{"compound": "BeRbSb", "space_group": "P6₃/mmc", "method": "mBEEF", "electron effective mass [m_e]": 0.40}
{"compound": "Al₄PAsSb₂", "space_group": "Cm", "system": "uniaxially strained by +3% along [001], zero transverse strain", "method": "PBEsol", "remark": "doubtful", "electron effective mass [m_e]": 0.34}
{"compound": "YLaO₂Te", "space_group": "I4mm", "system": "biaxially strained by -1.6% in the (001) plane", "method": "r²SCAN+rVV10", "electron effective mass [m_e]": 4.30}
{"compound": "Lu₂Ba₂O₅", "space_group": "Ima2", "system": "biaxially strained by +1.5% in the (100) plane", "method": "PBEsol", "electron effective mass [m_e]": 0.46}
{"compound": "delafossite CuLaO₂", "system": "biaxially strained by -1.6% in the (101̄0) plane", "method": "HSE06", "electron effective mass [m_e]": 0.66}
{"compound": "GaInLi₂Se₂Te₂", "space_group": "Aem2", "method": "r2SCAN", "electron effective mass [m_e]": 0.25}
{"compound": "CuHgScTe3", "space_group": "Cm", "method": "PBEsol+U", "remark": "doubtful", "electron effective mass [m_e]": 0.83}
{"compound": "chalcopyrite CuBSe2", "space_group": "I-42d", "system": "at 12 GPa", "method": "r2SCAN", "electron effective mass [m_e]": 0.40}